Simulation summary

With r2SCAN, we obtain for Zr diffusion via vacancies in NbAl₃ (niobium trialuminide) (I4/mmm) (substitutional on the Al site, paired with V_Al) a magnetic moment of Zr (at the transition state) of 0 μB, a relaxation volume (at the transition state) of 9.1 Å³, a shortest Zr-Al distance (at the transition state) of 2.78 Å and a shortest Zr-Nb distance (at the transition state) of 2.85 Å.